Ba₂SrPd₉ (space group R3̄m)
functional: DFT-r2SCAN
compression modulus: 96 GPa

Pd₅TlSb (space group P4/mmm)
functional: DFT-r2SCAN
density of states at the Fermi energy including spin-orbit interaction: 0.17 per eV per atom

Tl₂PbBe₂F₈ (space group R3̄m)
functional: DFT-HSE06
theoretical Eg: 5.66 eV

V3Ir5 (space group Cmmm)
functional: DFT-r2SCAN
elastic stiffness constant C11: 500 GPa
elastic stiffness constant C12: 221 GPa
elastic stiffness constant C13: 221 GPa
elastic stiffness constant C22: 464 GPa
elastic stiffness constant C23: 244 GPa
elastic stiffness constant C33: 462 GPa